Calculated properties

Compound & Symmetry & Case & Functional & Remark & Surface energy [J/m2] \\
\hline
trigonal ordered Ga0.5Al0.5N(11-20) surface & P3m1, No. 156 & thickness t = 6.3 Å & DFT (PBE) & doubtful: it includes the strain energy of another functional's geometry & 2.0 \\
trigonal PdCoNi(11-20) surface & P3m1, No. 156 & thickness t = 3.9 Å & DFT (PBE) & - & 1.9 \\